Simulation summary

Mg2Zn2TeSe3 in Fmm2, -0.75% biaxial strain in the (001) plane; PBE+D3(BJ); calculated band gap 1.70 eV
HfZr2TiO8 in P-42m; DFT (PBE); calculated band gap 3.40 eV
Ga₂HgSn in Cm, at the lattice parameters of HgPb₂Sn; DFT (PBEsol); calculated band gap 0.00 eV
AgInO in P4/mmm, at 2.5 GPa; DFT-LDA; calculated band gap 0.00 eV
Au₂ZnSiS₄ in I4̄2m, at p = 2 GPa; HSE06@PBE; calculated band gap 1.38 eV
MgZnF₄ in Cmmm, +4.5% [010]/[001] shear strain; PBE+D3(BJ); calculated band gap 4.80 eV
Ta6GeSi in Pm-3, +2% biaxial strain in the (001) plane, other dimensions held; DFT (PBEsol); calculated band gap 0.00 eV
InGa2As3 in I-4m2, -1.2% biaxial strain in the (001) plane; r2SCAN meta-GGA; calculated band gap 0.55 eV